Computed values

We ran optB88-vdW//rev-vdW-DF2 on H loss from adsorbed Si₃H₈ to give SiH₃SiHSiH₃* and H* on the Ni/Si termination of NiSi(111) after preadsorption of 2.6 PF₃/nm² (surface cell area 1.16 nm²) (remark: the same calculation in rev-vdW-DF2 missed its lab check on clean surfaces' barriers) and found that its Ea of the reverse step, with the products adsorbed apart as the reference is 1.61 eV.